DFT results

Ca$_{2}$CrO$_{4}$ (Pnma) was studied in r2SCAN+U (remark: the magnetic order is undecided), where its net spin moment equals 0.00 μB per atom.

BaBiAuTe$_{3}$ (Cmcm) was studied in r2SCAN+rVV10, where its net spin moment equals 0.00 μB per atom.

AcB6 (Pm-3m) was studied in DFT (r2SCAN), where its net spin moment equals 0.00 μB per atom.

Within DFT (r2SCAN), ZrV$_{2}$H$_{6}$ (I4$_{1}$md) is found to have a net spin moment of 0.00 μB per atom.

Cu$_{3}$PS$_{4}$ (I$\bar{4}$2m) was studied in DFT (r2SCAN), where its net spin moment equals 0.00 μB per atom.

Li3Mo2N4 (P3m1) was studied in DFT (r2SCAN), where its net spin moment equals 0.00 μB per atom.

AlICl$_{6}$ (C2/m) was studied in r2SCAN+D4, where its net spin moment equals 0.00 μB per atom.

Within DFT (r2SCAN), La3Ni (Pnma) (remark: the magnetic order is undecided) is found to have a net spin moment of 0.10 μB per atom.

Within r2SCAN+U, Ni$_{3}$TeO$_{6}$ (P1) (remark: the magnetic order is undecided) is found to have a net spin moment of 0.10 μB per atom.

Mg$_{2}$SeI$_{2}$ (P$\bar{3}$m1) was studied in r2SCAN+rVV10, where its net spin moment equals 0.00 μB per atom.

K$_{3}$W$_{4}$O$_{12}$ (P4/mmm) was studied in DFT-PBEsol, where its net spin moment equals 0.00 μB per atom.

Cu3Au-type VIr$_{3}$ was studied in DFT-PBE, where its net spin moment equals 0.00 μB per atom.

Within r2SCAN+rVV10, PaOClF$_{2}$ (Pnma) is found to have a net spin moment of 0.00 μB per atom.

Within DFT-PBE, Sm$_{2}$Pt$_{2}$Pb (P4/mbm) (remark: 4f moments left out) is found to have a net spin moment of 0.00 μB per atom.

Y$_{2}$Ni$_{2}$BiSb (Cm) was studied in DFT (r2SCAN), where its net spin moment equals 0.00 μB per atom.

Within DFT (r2SCAN), MgPt5P (P4/mmm) is found to have a net spin moment of 0.00 μB per atom.

Ti3Bi (P4/mmm) was studied in r2SCAN+rVV10, where its net spin moment equals 0.00 μB per atom.

Within DFT (r2SCAN), LiPaO3 (Pnma) is found to have a net spin moment of 0.00 μB per atom.

Within DFT (r2SCAN), PrGaAl (P$\bar{6}$m2) (remark: 4f moments left out) is found to have a net spin moment of 0.00 μB per atom.

Within r2SCANh, SrTiO$_{3}$ (R$\bar{3}$) is found to have a net spin moment of 0.00 μB per atom.

Rb$_{2}$LiCl$_{3}$ (Cmcm) was studied in r2SCAN+rVV10, where its net spin moment equals 0.00 μB per atom.

Within DFT (r2SCAN), K$_{4}$MgBeSi$_{4}$O$_{12}$ (I$\bar{4}$) is found to have a net spin moment of 0.00 μB per atom.

IrTeBr (F-43m) was studied in optB86b-vdW, where its net spin moment equals 0.00 μB per atom.

Co$_{2}$PtS$_{3}$ (P$\bar{4}$m2) was studied in r2SCAN+rVV10, where its net spin moment equals 0.00 μB per atom.

RbKFe$_{2}$Se$_{4}$ (C2) was studied in DFT (r2SCAN), where its net spin moment equals 0.00 μB per atom.

CsNbBr6 (C2/c) was studied in r2SCAN+rVV10, where its net spin moment equals 0.00 μB per atom.

Cs$_{4}$Tl$_{3}$Fe$_{2}$F$_{11}$ (I4/mmm) was studied in r2SCAN+U, where its net spin moment equals 0.00 μB per atom.

Within r2SCAN+rVV10, Sc2SeS2 (Fddd) is found to have a net spin moment of 0.00 μB per atom.

Rb$_{3}$Bi$_{2}$Br$_{9}$ (P321) was studied in r2SCAN+rVV10, where its net spin moment equals 0.00 μB per atom.

RbKS (Pnma) was studied in HSEsol, where its net spin moment equals 0.00 μB per atom.

Within rev-vdW-DF2, MgCl2·H2O (Pmn21) is found to have a net spin moment of 0.00 μB per atom.

Within DFT-PBE, CsTlSe (P6$_{3}$mc) is found to have a net spin moment of 0.00 μB per atom.